DFT results

| Compound | Case | Theory | Remark | Atomic s spin population ρ_s in the PAW sphere [electrons] | p contribution to the atom's net spin in its projector augmented-wave (PAW) sphere [electrons] |
|---|---|---|---|---|---|
| InGaZnO4 in the amorphous state | O atom (neighbours Zn at 1.96 Å (which has 5 O), In at 2.12 Å (4 O), In at 2.16 Å (5 O), In at 2.36 Å (7 O); 3.14 Å from the defect) at an O vacancy holding one H (charge 0; as H on metal; the missing O was bonded to 2 In and 1 Zn; nearest metals In at 2.0 Å, In at 2.0 Å, Zn at 2.2 Å, Ga at 2.9 Å and Ga at 3.0 Å) | HSE06 on r²SCAN geometries | a learned potential made the glass; it may ionize in a larger cell; this form is never the stable one in HSE06 | 0.009 | 0.059 |